Calculated properties

| crystal | case | functional | remark | result |
|---|---|---|---|---|
| bare Mo(110) | adsorbed product of the step TiCl3* → TiCl2* + Cl* (earlier: TiCl4 dissociates at its bond to Cl), coverage 0.89 per nm² | r2SCAN on r2SCAN+rVV10 geometries | the product may have lower forms | electron work function (EWF) with adsorbate 4.12 eV |
| amorphous SiOCN (hydrogen content 11 at.%, cell composition Si40O40N18C10H14) | reaction Si-N + HF → Si-F + H-N of one molecule with one Si-N bond, at one 1.75 Å bond picked for a low product, with the attacked Si bonded to 2 O and 2 N, and the leaving N to 3 Si at angles of 125° and 126° to the bond | transition-state theory on r2SCAN+rVV10 | not checked against measurements; the glass is a bond-switching model; may be several orders of magnitude too high; no tunnelling or back reaction | lg k at 25 °C (rate constant k in s⁻¹, reactant molecule already beside the bond) -2.6; base-10 logarithm of the per-bond reaction rate in s⁻¹ under equilibrium with the gas phase (p = 1 bar, T = 25 °C) -2.8 |
| isolated neutral Tc–Te atom pair | lowest electronic state found, head-on collision, by centre-of-mass energy | scalar-relativistic MP2 | not checked against measurements | r_min at 1 eV 1.940 Å; r_min at 3 eV 1.868 Å; r_min at 10 eV 1.710 Å; r_min at 30 eV 1.501 Å; r_min at 100 eV 1.226 Å; r_min at 300 eV 0.964 Å |
| transition state of the gas-phase silylation Ir(acac)(CO)2 + SiHCl3 → Ir(SiCl3)(CO)2 + Hacac | singlet path, step 1 of 2; Hacac: acetylacetone (enol), acac: acetylacetonate | ωB97X-D3(BJ) | - | magnitude of the imaginary vibrational frequency 131 cm^-1; length of the additional Ir-H bond between the two reactants 1.91 Å; Mayer bond order (MBO) of the additional Ir–H bond linking the reactants 0.21; Hirshfeld charge of the first reactant fragment 0.15 e |